Crystal & Space group & Case & Method & Remark & Lowest optical phonon frequency at Γ (imaginary shown as negative) [cm⁻¹] \\
\hline
Mg5ZnS6 & R3, #146 & - & DFT-PBE & - & 83.30 \\
ordered GeS0.5Se0.5 & - & sheet, +0.5% in-plane biaxial strain & DFT-PBE & doubtful: it relaxed to a cell whose proportions differ from the given one's by over 8% & 78.31 \\
inverse perovskite Ca3PbO & - & - & DFT-PBE & - & 87.57 \\
zirconium silicon sulfide & P4/nmm, #129 & -0.8% isotropic strain within the (110) plane & PET-MAD-S 1.6 (machine-learned potential) & - & 134.3 \\
alpha′-Ag3In & Pm-3m, #221 & +1% [001] uniaxial strain & DFT-PBE & doubtful: the k-mesh, or the interpolation on it, may be too coarse & 83.48 \\
2H-silicon carbide & - & -1.5% [11-20] uniaxial strain & DFT (LDA) & - & 262.9 \\
YScB4N6 & Cm, #8 & - & PET-OMAD-S (machine-learned potential) & - & 116.6 \\
Cu3HgC & Pm-3m & -2.4% biaxial strain in the (001) plane & MACE-MPA-0 (machine-learned potential) & - & 76.81 \\
magnesium tin nitride & R3m, #160 & - & DFT-PBEsol & - & 118.8 \\
C15 ZrV2 & - & (001)-plane biaxial strain: +2.4%, cell clamped out of plane & DFT-r2SCAN & - & -101.5 \\
wurtzite gallium(III) phosphide & - & -1.2% [11-20] uniaxial strain & DFT-PBE & - & 76.53 \\
boron nitride & P63/mmc, #194 & - & GFN1-xTB (tight binding) & - & 18.71 \\
CaFe2Se4 & I41/amd & - & MACE-MPA-0 (machine-learned potential) & doubtful: it relaxed to a cell whose proportions differ from the given one's by over 8% & 60.62 \\
loellingite iron diarsenide & - & - & DFT-r2SCAN & - & 134.8 \\
La2SbF2Cl & P4mm, #99 & - & DFT-PBE & - & 47.21 \\
K5RbS6 & Amm2 & - & PET-OMAD-S (machine-learned potential) & - & 70.90 \\